DFT results

r2SCAN gives an In atom (bonded to 5 O; 2.76 Å from the defect) at interstitial H (charge -1; as a hydroxyl; nearest metals Zn at 2.3 Å, Ga at 2.3 Å, In at 2.6 Å, In at 2.8 Å and In at 2.8 Å) in amorphous InGaZnO4 of low density (4.75 g/cm³) (remark: not checked against measurements; a learned potential made the glass; it may ionize in a larger cell; metals trap two of the electrons, and in HSE06 such forms are almost never as stable as charge +1; includes a lasting rearrangement of the glass; without the cell's charged background, about 0.2 eV higher per unit of positive charge; with the core hole its sign may differ) an initial-state In 1s binding-energy shift (relative to its element's mean in the defect-free film) of 0.31 eV and an initial-state In 1s binding-energy shift (relative to the same atom without the defect) of -0.04 eV.